First-principles data

| Crystal | System | Method | Remark | Smallest bond length d(Ta–Ta) [Å] | Longest Ta–Ta bond length [Å] | Ta–C bond length to the adsorbate [Å] | Ta–O bond length to the adsorbate [Å] |
|---|---|---|---|---|---|---|---|
| bare Ta(110) slab | surface Ta atom (bonded to 10 Ta, and to C and O of the adsorbate; level with the adsorbate-free surface's top heavy atom; one of 4 alike) beside the adsorbed product of the step Ru(dmbd)(CO)3 → Ru(dmbd)(CO)2* + CO* (dmbd = 2,3-dimethylbutadiene), adsorbate coverage of 0.81 per nm² | r2SCAN+rVV10 | the product may have lower forms | 2.81 | 3.34 | 2.20 | 2.29 |